Q: What does r2SCAN+rVV10 give for C6H4Cl2CuN2S [P2_1/m]?
A: The E_exfol is 17.6 meV/Å^2, the exfoliation energy is 25 meV per atom, the single-layer ionisation potential is 5.29 eV and the χ (monolayer) is 4.05 eV.

Q: What does r2SCAN+rVV10 give for C10H11CoNO8 [P2_1]?
A: The E_exfol is 50.5 meV/Å^2, the exfoliation energy is 40 meV per atom, the E_exf (unrelaxed layer) is 83.5 meV/Å^2 and the single-layer ionisation potential is 6.18 eV.

Task: estimate the r2SCAN+rVV10 result for C7H7CaNO6 [C2/c].
Answer: E_exfol 32.3 meV/Å^2, exfoliation energy 95 meV per atom, single-layer ionisation potential 6.03 eV and χ (monolayer) 2.04 eV

Q: What does r2SCAN+rVV10 give for C7H7BF3KO [Pca2_1]?
A: The E_exfol is 10.8 meV/Å^2, the exfoliation energy is 7 meV per atom, the single-layer ionisation potential is 5.40 eV and the χ (monolayer) is 1.22 eV.

Task: estimate the r2SCAN+U+rVV10 result for CoMnBr4 [C2/m].
Answer: E_exfol 13.2 meV/Å^2, exfoliation energy 55 meV per atom, single-layer ionisation potential 6.80 eV and χ (monolayer) 4.50 eV

Q: What does r2SCAN+rVV10 give for Pu3I7Cl [P3m1]?
A: The E_exfol is 10.6 meV/Å^2, the exfoliation energy is 66 meV per atom, the Φ_monolayer is 4.69 eV and the net magnetic moment of the monolayer is 16 μB per formula unit.

Task: estimate the r2SCAN+rVV10 result for CdGaCl4 [P-1].
Answer: E_exfol 11.1 meV/Å^2, exfoliation energy 33 meV per atom, single-layer ionisation potential 6.58 eV and χ (monolayer) 3.19 eV

Q: What does r2SCAN+rVV10 give for V(CN2)F [Cmcm]?
A: The E_exfol is 39.8 meV/Å^2, the exfoliation energy is 89 meV per atom, the single-layer ionisation potential is 6.02 eV and the χ (monolayer) is 5.29 eV.

Q: What does r2SCAN+rVV10 give for MgSc2I6 [C2/m]?
A: The E_exfol is 13.2 meV/Å^2, the exfoliation energy is 63 meV per atom, the single-layer ionisation potential is 4.14 eV and the χ (monolayer) is 3.85 eV.

Q: What does r2SCAN+U+rVV10 give for MnSnF4 [C2]?
A: The E_exfol is 27.5 meV/Å^2, the exfoliation energy is 66 meV per atom and the E_exf (unrelaxed layer) is 39.2 meV/Å^2.

Task: estimate the r2SCAN+rVV10 result for Nb2Te6I [P2_1/c].
Answer: E_exfol 20.1 meV/Å^2, exfoliation energy 93 meV per atom and single-layer ionisation potential 5.00 eV

Task: estimate the r2SCAN+rVV10 result for Sb2S3 [P-1].
Answer: E_exfol 18.4 meV/Å^2, exfoliation energy 100 meV per atom and vacuum level shift ΔE_vac across the layer 0.02 eV